Computed values

With DFT (PBEsol), we obtain for GaAlCO (P3m1) (under 10 GPa) a volume change of -5.968 %.